Calculated properties

Compound; Symmetry; System; Theory; Remark; Result
Zn2SnGeN4; I-4; holes; HSE06 with spin–orbit coupling; -; "Seebeck coefficient at 300 K (doping 1e+18 per cm³) 650 μV/K; Seebeck coefficient at 300 K (doping 1e+19 per cm³) 452 μV/K; Seebeck coefficient at 300 K (doping 1e+20 per cm³) 257 μV/K; Seebeck coefficient at 300 K (doping 1e+21 per cm³) 92 μV/K"
Cs(NH3)NH2; Pnma; holes; HSE06 with spin–orbit coupling; The holes are so heavy that they may hop rather than move in bands, which the calculation assumes; "Seebeck coefficient at 300 K (doping 1e+18 per cm³) 781 μV/K; Seebeck coefficient at 300 K (doping 1e+19 per cm³) 582 μV/K; Seebeck coefficient at 300 K (doping 1e+20 per cm³) 383 μV/K; Seebeck coefficient at 300 K (doping 1e+21 per cm³) 178 μV/K"
BaSrZnP2; #36; electron carriers; r2SCAN with spin–orbit coupling; The undoped crystal's own electrons and holes change the coefficient by 10 μV/K or more up to 10¹⁸ per cm³ at 900 K, and the second set's often at heavier doping and lower temperature too. Those values hang on the gap, and on giving electrons and holes the same relaxation time. r2SCAN usually makes a gap too narrow. HSE06 gives these bands a gap of 1.28 eV; "Seebeck coefficient at 300 K (doping 1e+18 per cm³) -403 μV/K; Seebeck coefficient at 300 K (doping 1e+19 per cm³) -213 μV/K; Seebeck coefficient at 300 K (doping 1e+20 per cm³) -73 μV/K"
Ba2Cu2HfSe5; #12; valence-band holes; r2SCAN with spin–orbit coupling; The undoped crystal's own electrons and holes change the coefficient by 10 μV/K or more up to 10¹⁸ per cm³ at 300 K, up to 10¹⁹ at 600 K and up to 10²⁰ at 900 K, and the second set's often at heavier doping and lower temperature too. Those values, of which some even have their sign reversed, hang on the gap, and on giving electrons and holes the same relaxation time. r2SCAN usually makes a gap too narrow. HSE06 gives these bands a gap of 0.67 eV; "Seebeck coefficient at 300 K (doping 1e+18 per cm³) 329 μV/K; Seebeck coefficient at 300 K (doping 1e+19 per cm³) 237 μV/K; Seebeck coefficient at 300 K (doping 1e+20 per cm³) 103 μV/K; Seebeck coefficient at 300 K (doping 1e+21 per cm³) 53 μV/K"
orthorhombic perovskite ZnGeO3; -; electron carriers; r2SCAN with spin–orbit coupling; -; "Seebeck coefficient at 300 K (doping 1e+18 per cm³) -319 μV/K; Seebeck coefficient at 300 K (doping 1e+19 per cm³) -140 μV/K; Seebeck coefficient at 300 K (doping 1e+20 per cm³) -37 μV/K"
W3MoSe4S4; #187; electron carriers; HSE06 with spin–orbit coupling; -; "Seebeck coefficient at 300 K (doping 1e+18 per cm³) -488 μV/K; Seebeck coefficient at 300 K (doping 1e+19 per cm³) -292 μV/K; Seebeck coefficient at 300 K (doping 1e+20 per cm³) -105 μV/K; Seebeck coefficient at 300 K (doping 1e+21 per cm³) -35 μV/K"
Pd3P2Se6S2; #164; electron carriers; HSE06 with spin–orbit coupling; -; "Seebeck coefficient at 300 K (doping 1e+18 per cm³) -462 μV/K; Seebeck coefficient at 300 K (doping 1e+19 per cm³) -267 μV/K; Seebeck coefficient at 300 K (doping 1e+20 per cm³) -94 μV/K; Seebeck coefficient at 300 K (doping 1e+21 per cm³) -47 μV/K"
Sr5Sb3F; #140; valence-band holes; HSE06 with spin–orbit coupling; -; "Seebeck coefficient at 300 K (doping 1e+18 per cm³) 362 μV/K; Seebeck coefficient at 300 K (doping 1e+19 per cm³) 179 μV/K; Seebeck coefficient at 300 K (doping 1e+20 per cm³) 64 μV/K; Seebeck coefficient at 300 K (doping 1e+21 per cm³) 25 μV/K"
hexagonal-diamond Ge; #194; electron carriers; r2SCAN with spin–orbit coupling; The undoped crystal's own electrons and holes change the coefficient by 10 μV/K or more up to 10¹⁸ per cm³ at 300 K, up to 10¹⁹ at 600 K and up to 10¹⁹ at 900 K, and the second set's often at heavier doping and lower temperature too. Those values hang on the gap, and on giving electrons and holes the same relaxation time. r2SCAN can close a real gap. HSE06 gives these bands a gap of 0.29 eV; "Seebeck coefficient at 300 K (doping 1e+18 per cm³) -114 μV/K; Seebeck coefficient at 300 K (doping 1e+19 per cm³) -106 μV/K; Seebeck coefficient at 300 K (doping 1e+20 per cm³) -94 μV/K; Seebeck coefficient at 300 K (doping 1e+21 per cm³) -37 μV/K"
Sm2O2(CN2); #164; valence-band holes; HSE; -; "Seebeck coefficient at 300 K (doping 1e+18 per cm³) 725 μV/K; Seebeck coefficient at 300 K (doping 1e+19 per cm³) 526 μV/K; Seebeck coefficient at 300 K (doping 1e+20 per cm³) 328 μV/K; Seebeck coefficient at 300 K (doping 1e+21 per cm³) 136 μV/K"
AgPt2S4; #10; valence-band holes; HSE06 with spin–orbit coupling; -; "Seebeck coefficient at 300 K (doping 1e+18 per cm³) 488 μV/K; Seebeck coefficient at 300 K (doping 1e+19 per cm³) 292 μV/K; Seebeck coefficient at 300 K (doping 1e+20 per cm³) 117 μV/K; Seebeck coefficient at 300 K (doping 1e+21 per cm³) 39 μV/K"
CdZnGe2As4; #82; electron carriers; r2SCAN with spin–orbit coupling; The undoped crystal's own electrons and holes change the coefficient by 10 μV/K or more up to 10¹⁸ per cm³ at 600 K and up to 10¹⁸ at 900 K, and the second set's often at heavier doping and lower temperature too. Those values hang on the gap, and on giving electrons and holes the same relaxation time. r2SCAN usually makes a gap too narrow. HSE06 gives these bands a gap of 0.69 eV; "Seebeck coefficient at 300 K (doping 1e+18 per cm³) -95 μV/K; Seebeck coefficient at 300 K (doping 1e+19 per cm³) -36 μV/K"
beta-Si3N4; #176; valence-band holes; r2SCAN with spin–orbit coupling; -; "Seebeck coefficient at 300 K (doping 1e+18 per cm³) 563 μV/K; Seebeck coefficient at 300 K (doping 1e+19 per cm³) 366 μV/K; Seebeck coefficient at 300 K (doping 1e+20 per cm³) 180 μV/K; Seebeck coefficient at 300 K (doping 1e+21 per cm³) 54 μV/K"
SrGaF5; #15; electron carriers; r2SCAN with spin–orbit coupling; -; "Seebeck coefficient at 300 K (doping 1e+18 per cm³) -423 μV/K; Seebeck coefficient at 300 K (doping 1e+19 per cm³) -231 μV/K; Seebeck coefficient at 300 K (doping 1e+20 per cm³) -78 μV/K"
Cd4ZnO5; #160; electron carriers; HSE06 with spin–orbit coupling; -; "Seebeck coefficient at 300 K (doping 1e+18 per cm³) -271 μV/K; Seebeck coefficient at 300 K (doping 1e+19 per cm³) -106 μV/K; Seebeck coefficient at 300 K (doping 1e+20 per cm³) -30 μV/K"
Cs3As2Cl9; P-3m1; electrons; r2SCAN with spin–orbit coupling; -; "Seebeck coefficient at 300 K (doping 1e+18 per cm³) -599 μV/K; Seebeck coefficient at 300 K (doping 1e+19 per cm³) -402 μV/K; Seebeck coefficient at 300 K (doping 1e+20 per cm³) -210 μV/K; Seebeck coefficient at 300 K (doping 1e+21 per cm³) -56 μV/K"
CsTa(PO4)2; #12; valence-band holes; HSE06 with spin–orbit coupling; The holes are so heavy that they may hop rather than move in bands, which the calculation assumes; "Seebeck coefficient at 300 K (doping 1e+18 per cm³) 712 μV/K; Seebeck coefficient at 300 K (doping 1e+19 per cm³) 514 μV/K; Seebeck coefficient at 300 K (doping 1e+20 per cm³) 316 μV/K; Seebeck coefficient at 300 K (doping 1e+21 per cm³) 121 μV/K"
CdC10N2H8I2; #65; valence-band holes; HSE06 with spin–orbit coupling; -; "Seebeck coefficient at 300 K (doping 1e+18 per cm³) 604 μV/K; Seebeck coefficient at 300 K (doping 1e+19 per cm³) 406 μV/K; Seebeck coefficient at 300 K (doping 1e+20 per cm³) 210 μV/K; Seebeck coefficient at 300 K (doping 1e+21 per cm³) 15 μV/K"
KSmTe2; #166; valence-band holes; r2SCAN with spin–orbit coupling; -; "Seebeck coefficient at 300 K (doping 1e+18 per cm³) 394 μV/K; Seebeck coefficient at 300 K (doping 1e+19 per cm³) 206 μV/K; Seebeck coefficient at 300 K (doping 1e+20 per cm³) 75 μV/K; Seebeck coefficient at 300 K (doping 1e+21 per cm³) 25 μV/K"
MgHfN2; #62; valence-band holes; r2SCAN with spin–orbit coupling; -; "Seebeck coefficient at 300 K (doping 1e+18 per cm³) 435 μV/K; Seebeck coefficient at 300 K (doping 1e+19 per cm³) 243 μV/K; Seebeck coefficient at 300 K (doping 1e+20 per cm³) 87 μV/K; Seebeck coefficient at 300 K (doping 1e+21 per cm³) 24 μV/K"
SrAgTeF; #129; valence-band holes; HSE06 with spin–orbit coupling; -; "Seebeck coefficient at 300 K (doping 1e+18 per cm³) 483 μV/K; Seebeck coefficient at 300 K (doping 1e+19 per cm³) 286 μV/K; Seebeck coefficient at 300 K (doping 1e+20 per cm³) 102 μV/K; Seebeck coefficient at 300 K (doping 1e+21 per cm³) 44 μV/K"
Ca2ZnMoO6; P21/c; electrons; r2SCAN with spin–orbit coupling; -; "Seebeck coefficient at 300 K (doping 1e+18 per cm³) -664 μV/K; Seebeck coefficient at 300 K (doping 1e+19 per cm³) -466 μV/K; Seebeck coefficient at 300 K (doping 1e+20 per cm³) -275 μV/K; Seebeck coefficient at 300 K (doping 1e+21 per cm³) -123 μV/K"
Sr2TaN3; C2/c; holes; HSE06 with spin–orbit coupling; -; "Seebeck coefficient at 300 K (doping 1e+18 per cm³) 664 μV/K; Seebeck coefficient at 300 K (doping 1e+19 per cm³) 466 μV/K; Seebeck coefficient at 300 K (doping 1e+20 per cm³) 275 μV/K; Seebeck coefficient at 300 K (doping 1e+21 per cm³) 104 μV/K"
Mg2CdZn2Se5; #44; valence-band holes; r2SCAN with spin–orbit coupling; -; "Seebeck coefficient at 300 K (doping 1e+18 per cm³) 503 μV/K; Seebeck coefficient at 300 K (doping 1e+19 per cm³) 306 μV/K; Seebeck coefficient at 300 K (doping 1e+20 per cm³) 119 μV/K; Seebeck coefficient at 300 K (doping 1e+21 per cm³) 36 μV/K"
orthorhombic Ag2SO4; Fddd; holes; HSE06 with spin–orbit coupling; -; "Seebeck coefficient at 300 K (doping 1e+18 per cm³) 678 μV/K; Seebeck coefficient at 300 K (doping 1e+19 per cm³) 481 μV/K; Seebeck coefficient at 300 K (doping 1e+20 per cm³) 289 μV/K; Seebeck coefficient at 300 K (doping 1e+21 per cm³) 121 μV/K"
Ge3Te2Se; #12; valence-band holes; HSE06 with spin–orbit coupling; -; "Seebeck coefficient at 300 K (doping 1e+18 per cm³) 234 μV/K; Seebeck coefficient at 300 K (doping 1e+19 per cm³) 105 μV/K; Seebeck coefficient at 300 K (doping 1e+20 per cm³) 85 μV/K; Seebeck coefficient at 300 K (doping 1e+21 per cm³) 33 μV/K"
RbSc5Te8; #12; electron carriers; r2SCAN with spin–orbit coupling; The undoped crystal's own electrons and holes change the coefficient by 10 μV/K or more up to 10¹⁹ per cm³ at 600 K and up to 10²⁰ at 900 K, and the second set's often at heavier doping and lower temperature too. Those values, of which some even have their sign reversed, hang on the gap, and on giving electrons and holes the same relaxation time. r2SCAN usually makes a gap too narrow. HSE06 gives these bands a gap of 0.71 eV; "Seebeck coefficient at 300 K (doping 1e+18 per cm³) -568 μV/K; Seebeck coefficient at 300 K (doping 1e+19 per cm³) -371 μV/K; Seebeck coefficient at 300 K (doping 1e+20 per cm³) -184 μV/K; Seebeck coefficient at 300 K (doping 1e+21 per cm³) -48 μV/K"
AgCSO3F3; #148; electron carriers; HSE06 with spin–orbit coupling; -; "Seebeck coefficient at 300 K (doping 1e+18 per cm³) -546 μV/K; Seebeck coefficient at 300 K (doping 1e+19 per cm³) -347 μV/K; Seebeck coefficient at 300 K (doping 1e+20 per cm³) -152 μV/K; Seebeck coefficient at 300 K (doping 1e+21 per cm³) -24 μV/K"
Bi2Ge3O9; #176; electron carriers; HSE06 with spin–orbit coupling; -; "Seebeck coefficient at 300 K (doping 1e+18 per cm³) -531 μV/K; Seebeck coefficient at 300 K (doping 1e+19 per cm³) -335 μV/K; Seebeck coefficient at 300 K (doping 1e+20 per cm³) -162 μV/K; Seebeck coefficient at 300 K (doping 1e+21 per cm³) -61 μV/K"
Al2O3; #12; valence-band holes; HSE06 with spin–orbit coupling; -; "Seebeck coefficient at 300 K (doping 1e+18 per cm³) 652 μV/K; Seebeck coefficient at 300 K (doping 1e+19 per cm³) 454 μV/K; Seebeck coefficient at 300 K (doping 1e+20 per cm³) 258 μV/K; Seebeck coefficient at 300 K (doping 1e+21 per cm³) 83 μV/K"
BiAuOS; #12; electron carriers; r2SCAN with spin–orbit coupling; The undoped crystal's own electrons and holes change the coefficient by 10 μV/K or more up to 10¹⁹ per cm³ at 300 K, up to 10²⁰ at 600 K and up to 10²⁰ at 900 K, and the second set's often at heavier doping and lower temperature too. Those values, of which some even have their sign reversed, hang on the overlap, and on giving electrons and holes the same relaxation time. r2SCAN can close a real gap. HSE06 gives these bands a gap of 0.03 eV; "Seebeck coefficient at 300 K (doping 1e+18 per cm³) 47 μV/K; Seebeck coefficient at 300 K (doping 1e+19 per cm³) 44 μV/K; Seebeck coefficient at 300 K (doping 1e+20 per cm³) -25 μV/K"
Rb3AlO3; #12; electron carriers; r2SCAN with spin–orbit coupling; -; "Seebeck coefficient at 300 K (doping 1e+18 per cm³) -376 μV/K; Seebeck coefficient at 300 K (doping 1e+19 per cm³) -188 μV/K; Seebeck coefficient at 300 K (doping 1e+20 per cm³) -56 μV/K"